## half-Heusler TiPtGe, hydrogen at an interstitial site
DD-RSH-CAM results
trap level E$_t$ − E$_v$ (+/−): 0.78 eV
trap depth E$_c$ − E$_t$ (+/−): 0.62 eV

## Zn$_4$P$_6$N$_{12}$S (I$\bar{4}$3m), nitrogen vacancy
DD-RSH-CAM results
remark: further charges may be stable
trap level E$_t$ − E$_v$ (2−/3−): 6.64 eV
trap depth E$_c$ − E$_t$ (2−/3−): 0.20 eV

## LaS$_2$ (Pnma), substitutional arsenic impurity at the sulfur site, 4c (0.39, 0.25, 0.14)
DD-RSH-CAM results
remark: further charges may be stable
trap level E$_t$ − E$_v$ (+/−): 0.59 eV
trap depth E$_c$ − E$_t$ (+/−): 0.83 eV

## chalcopyrite CuInS$_2$, substitutional fluorine impurity at the sulfur site
r²SCAN with HSE06 band edges results
remark: further charges may be stable
trap level E$_t$ − E$_v$ (+/−): 1.10 eV
trap depth E$_c$ − E$_t$ (+/−): 0.09 eV

## Cu$_2$MgSiSe$_3$S (Cm), substitutional lithium impurity at the magnesium site
HSE06 results
acceptor ionization energy (0/−): 0.14 eV
trap depth E$_c$ − E$_t$ (0/−): 2.08 eV

## Ba$_2$MgBi$_2$ (Cmc2$_1$), substitutional lanthanum impurity at the barium site, Wyckoff site 4a, x = 0, y = 0.03, z = 0
DD-RSH-CAM results
remark: further charges may be stable
trap level E$_t$ − E$_v$ (+/0): 1.06 eV
donor ionization energy (+/0): 0.00 eV

## w-AlN, silicon–zinc complex ($\mathrm{Si_{Al}}$–$\mathrm{Zn_{Al}}$)
r2SCAN results
remark: at or just beyond a band edge in HSE06
trap level E$_t$ − E$_v$ (0/2−): 5.36 eV

## MgSi$_2$B$_{12}$ (Pnma), silicon vacancy, 4c (0.08, 0.25, 0.87)
DD-RSH-CAM results
trap level E$_t$ − E$_v$ (2−/3−): 2.07 eV
trap depth E$_c$ − E$_t$ (2−/3−): 0.67 eV

## spinel CdSc$_2$Se$_4$, substitutional cobalt impurity at the scandium site
r²SCAN+rVV10 with HSE06 band edges results
acceptor ionization energy (0/−): 0.78 eV
trap depth E$_c$ − E$_t$ (0/−): 0.57 eV

## MgBeSn$_2$P$_4$ (I$\bar{4}$), substitutional carbon impurity at the phosphorus site
DD-RSH-CAM results
remark: further charges may be stable
acceptor ionization energy (0/−): 0.24 eV
trap depth E$_c$ − E$_t$ (0/−): 1.75 eV

## Ti$_2$Pt$_2$SnSi (Pm), substitutional carbon impurity at the silicon site, Wyckoff site 1a, x = 0.25, y = 0, z = 0.24
DD-RSH-CAM results
remark: further charges may be stable
acceptor ionization energy (0/−): 0.63 eV
trap depth E$_c$ − E$_t$ (0/−): 0.59 eV
trap level E$_t$ − E$_v$ (−/2−): 0.66 eV
trap depth E$_c$ − E$_t$ (−/2−): 0.56 eV
trap level E$_t$ − E$_v$ (2−/3−): 0.95 eV
trap depth E$_c$ − E$_t$ (2−/3−): 0.27 eV

## monoclinic ZrO$_2$ (P2$_1$/c), calcium–titanium complex ($\mathrm{Ca_{Zr}}$–$\mathrm{Ti_{Zr}}$)
HSE06 results
trap level E$_t$ − E$_v$ (2−/3−): 4.31 eV
trap depth E$_c$ − E$_t$ (2−/3−): 0.90 eV